Calculated properties

We ran DD-RSH-CAM on Re on Ga's site in GaAl3P4 (P-43m) (an ordered alloy) and found that its minimum Re–P interatomic distance in charge state +2 is 2.31 Å, its Δr(Re) from the lattice site, q = +2 is 0.02 Å, its minimum Re–P interatomic distance in charge state +1 is 2.31 Å, its Δr(Re) from the lattice site, q = +1 is 0.01 Å, its minimum Re–P interatomic distance in charge state 0 is 2.31 Å and its Δr(Re) from the lattice site, q = 0 is 0.00 Å. When an ordered monolayer of the alkyne C8H6 (R-C≡CH → RCC* + ½ H2, R = phenyl) on clean Cu(100) (coverage 3.94 molecules nm⁻², 2 per surface cell) is calculated with optB88-vdW on rev-vdW-DF2 geometries (remark: not checked against measurements; noisy by about 0.05 eV), the work function Φ of the uncoated substrate is 4.86 eV. We ran r²SCAN-D4//ωB97X-D3(BJ) on the gas-phase ion-pair formation e⁻ + Cr(CO)5(N2) → Cr(CO)4(N2)⁻ + CO⁺ + e⁻ (remark: not checked against measurements) and found that its thermodynamic threshold (T = 0 K) is 13.37 eV. When an O atom (neighbours In at 2.03 Å (which has 5 O), In at 2.07 Å (5 O), In at 2.10 Å (6 O); 2.58 Å from the defect) at an O vacancy with one H 4.6 Å away (charge +1; as H on metal; the missing O was bonded to 1 In and 3 Zn; the metals nearest to the vacant site are Zn at 1.9 Å, Zn at 2.3 Å, In at 2.6 Å, Zn at 2.9 Å and Ga at 3.2 Å) in amorphous InGaZnO4 (cooled at 270 K/ps) is calculated with LAK on r²SCAN geometries (remark: such values missed their lab check; a learned potential made the glass; includes a lasting rearrangement of the glass), the ¹⁷O quadrupole coupling constant (C_Q) is 4.75 MHz and the quadrupolar asymmetry parameter η$_{Q}$ is 0.32. We ran transition-state theory on r²SCAN+rVV10 on a single Pd adatom on bare CoSi2(111), ending in a Si-Co-Si trilayer (remark: this method missed its lab check on barriers) and found that its per-path rate constant for hopping in the lowest-barrier direction at 25 °C is 1.4e-07 s⁻¹, its per-path rate constant for hopping in the lowest-barrier direction at 100 °C is 0.0012 s⁻¹, its per-path rate constant for hopping in the lowest-barrier direction at 250 °C is 38 s⁻¹ and its per-path rate constant for hopping in the lowest-barrier direction at 400 °C is 12000 s⁻¹. We ran HSE on gallium on the hafnium site near the interface of a-HfO$_{2}$ on a-InGa$_{3}$Zn$_{2}$O$_{8}$ (layer: amorphous HfO$_{2}$, distance from interface 2: 1.5 Å, bonded atoms: 6 O) (remark: one site in one model) and found that its net spin moment of the cell at charge -1 is 0.00 Bohr magnetons, its Ga–O bond length, the shortest bond of the Ga atom, in charge state -1 is 1.924 Å and its IAO partial charge on Ga (charge state -1) is 1.04 e. When an In atom (bonded to 6 O; to 5 O without the defect; 2.70 Å from the defect) at interstitial H (charge -1; as a hydroxyl; nearest metals Zn at 2.6 Å, Zn at 2.7 Å, In at 2.7 Å, Ga at 3.0 Å and Zn at 3.2 Å) in a-InGaZnO (In:Ga:Zn = 2:1:2) is calculated with r²SCAN (remark: not checked against measurements; a learned potential made the glass; it may ionize in a larger cell; metals trap two of the electrons, and in HSE06 such forms are almost never as stable as charge +1; includes a lasting rearrangement of the glass; without the cell's charged background, about 0.2 eV higher per unit of positive charge; with the core hole its sign may differ), the initial-state In 1s core-level binding energy shift relative to the In average in the defect-free film is -0.14 eV and the defect-induced initial-state shift in the In 1s binding energy of the same atom is -0.30 eV. We ran r²SCAN ΔSCF on r²SCAN+rVV10 geometries on a surface Al atom (bonded to 3 N, and to C of the adsorbate; 0.1 Å above the adsorbate-free surface's top heavy atom) beside reacted AlMe2(OiPr) (split into C4H10AlO (on Al and N) and CH3 (on Al)) on clean AlN(10$\bar{1}$0) (surface coverage 0.59 nm⁻²) (remark: its lab check passed, but had no case like this; other products may be lower) and found that its Al 2p3/2 BE shift from the substrate signal is -0.07 eV, its Al 2p3/2 CLS in the initial-state approximation, relative to the substrate peak is -0.22 eV and its Al 2p3/2 core-level shift from the substrate line (final-state part only) is 0.15 eV. We ran r²SCAN+rVV10 on the band of the Hf-F stretch of F bonded to Hf and Mo (mixed with the symmetric Mo-F stretch of F bonded to Hf and Mo; the highest in wavenumber of 3 such; one mode per cell) at the reacting site after the step MoF6 → MoF5* + F* on bare m-HfO$_{2}$($\bar{1}$11) (cell covering 1.3 square nanometres) (remark: such values missed their lab check in r2SCAN+rVV10; other bonds also changed, which the equation doesn't show; the product may have lower forms) and found that its harmonic frequency is 520 cm⁻¹. We ran r²SCAN ΔSCF on Zn on Ga's site next to interstitial Ga in β-Ga2O3 (C2/m) (charge +2, on the Ga site with 4 O at 1.84 to 1.87 Å, atom: Ga with 4 O at 1.81 to 1.94 Å, part of the defect) (remark: such values missed their lab check, which had only other elements) and found that its Ga 2p binding energy minus its site-averaged value in the defect-free lattice is 1.17 eV, its initial-state term of ΔE$_{B}$(Ga 2p) (reference: mean over Ga sites in the perfect lattice) is 1.27 eV and its final-state contribution to the Ga 2p core-level shift relative to the average over Ga sites in the perfect crystal is -0.10 eV. When the transition state for the gas-phase ligand-exchange reaction NbH$_{2}$F$_{3}$ + AlH$_{3}$ → NbH$_{3}$F$_{2}$ + AlH$_{2}$F (along the singlet reaction coordinate) is calculated with ωB97X-D3(BJ), the length of the breaking Nb–F bond is 1.93 Å, the Nb–F Mayer BO (bond being broken) is 0.73, the length of the breaking Al–H bond is 1.73 Å, the Al–H Mayer BO (bond being broken) is 0.43, the Nb···H separation in the nascent bond is 1.90 Å and the Nb–H Mayer bond order (forming bond) is 0.51. When an O atom (bonded to 1 Ga and 3 Zn; 2.97 Å from the defect) at an O vacancy holding two H (charge +2; as one H on metal and a hydroxyl; the missing O was bonded to 1 Ga and 3 Zn; nearest metals Ga at 1.8 Å, Zn at 1.9 Å, Zn at 2.5 Å, Ga at 3.2 Å and Zn at 3.2 Å) in amorphous Ga-Zn oxide (Ga:Zn = 1:5) is calculated with r²SCAN (remark: such values missed their lab check; a learned potential made the glass), the ¹⁷O quadrupole coupling constant (C_Q) is 3.80 MHz and the quadrupolar asymmetry parameter η$_{Q}$ is 0.24.